First-principles data

Compound & Symmetry & System & Method & Result & expt. \\
\hline
Cs1 Ga1 I4 & I$\bar{4}$, no. 82 & - & r2SCAN+rVV10 & volume 43.2 Å^3/atom & - \\
Re3 Zr4 & P6/mmm, no. 191 & - & r2SCAN & phonon-limited resistivity at 300 K along the most conductive direction (r2SCAN) 30.60 μΩ·cm & - \\
Nb1 O5 V1 & P2$_{1}$/m, no. 11 & - & r2SCAN+rVV10 & volume 11.7 Å^3/atom & - \\
Ge1 Se1 Th1 & I4/mmm, no. 139 & - & PBEsol & square-wire resistivity ρ (w = 8 nm, T = 300 K) 46.3 μΩ·cm & - \\
Ag1 Ga1 Hg1 Se3 & C222$_{1}$, no. 20 & - & mBJ & calculated difference between the lowest direct gap and the fundamental band gap in mBJ 0.03 eV & - \\
In4 K1 Na3 O8 & R$\bar{3}$m, no. 166 & - & r2SCAN & net magnetic moment μ 0.00 μB per atom & - \\
O4 Pd1 Se1 & C2/c, no. 15 & - & r2SCAN+rVV10 & calculated band gap E$_{g}$ 1.65 eV & - \\
ZrSe2S & P21/m & temperature: 300, bands: hse06, carriers: electrons, doping: 19 & strained cells' levels (r2SCAN, without spin-orbit coupling) & CBM deformation potential E$_{def}$ 3.7 eV & - \\
PdGa2Se4 & I4/m & - & r2SCAN & high-frequency dielectric constant ε$_{∞}$ (r2SCAN) 8.78 & - \\
B3 Ir1 Nb1 & Cmcm, no. 63 & - & r2SCAN & solar absorptivity of a planar surface 42 %; −ε$_{1}$/ε$_{2}$ at 450 nm 0.04; 450 nm reflectivity 56 %; variation of reflectance R with polarisation at 450 nm 5 points & - \\
Ag3 Cl1 I2 & R3m, no. 160 & - & r2SCAN+D4 & formation energy -0.38 eV atom⁻¹ & - \\
alpha-HgI$_{2}$ & - & - & r2SCAN+D4 & D$_{calc}$ 6.09 g/cc; formation energy with respect to competing phases -70 meV atom⁻¹ & density = 6.4 g/cm³ (300 K) \\